Computed values

ZrSnTe4 (space group Cmc21), +1.5% uniaxial strain along [010]
functional: B1WC
calculated band gap Eg: 0.9 eV

cesium rubidium rhodium oxide (CsRb2RhO4) (space group No. 119), -3% uniaxial strain along [001]
functional: DFT-r2SCAN
calculated band gap Eg: 0.2 eV

Al3Ga4N4P3 (space group Imm2)
functional: DFT-HSE06
calculated band gap Eg: 0.7 eV

ScOI (space group No. 12), -3% biaxial strain in the (100) plane
functional: r2SCANh
calculated band gap Eg: 2.9 eV

CrAu2 (space group I4/mmm), -1.2% uniaxial strain along [001]
functional: DFT-HSE06
calculated band gap Eg: 0.0 eV

In4GaSb2As3 (space group No. 8), +1% biaxial strain in the (100) plane
functional: DFT-HSE06
calculated band gap Eg: 0.2 eV

zirconium titanium silicide (ZrTi2Si2) (space group No. 127)
functional: DFT-PBEsol
calculated band gap Eg: 0.0 eV

Cd4SnSiO8 (space group P3m1)
functional: SCAN
calculated band gap Eg: 1.2 eV

TaPd2Cu intermetallic (space group No. 123)
functional: LAK
calculated band gap Eg: 0.0 eV

AlNbO4 (space group P21212), +0.5% biaxial strain in the (100) plane
functional: DSH
calculated band gap Eg: 4.5 eV

Ti4AuAsN2 (space group P-6m2)
functional: revTPSS
calculated band gap Eg: 0.0 eV

MgSbTe2I (space group C2/m)
functional: GW (G₀W₀@r2SCAN)
calculated band gap Eg: 2.0 eV

H4Pb2CuO4Br2 (space group No. 99)
functional: GW (G₀W₀@r2SCAN)
calculated band gap Eg: 3.1 eV

OCl2 (space group I41/amd), at 2 GPa
functional: EV93
calculated band gap Eg: 1.5 eV

S8O (space group No. 29)
functional: DD-r2SCANH
calculated band gap Eg: 3.8 eV

titanium oxide (Ti6O) (space group No. 162), -1.2% biaxial strain in the (11-20) plane
functional: DFT-HSE06
calculated band gap Eg: 0.0 eV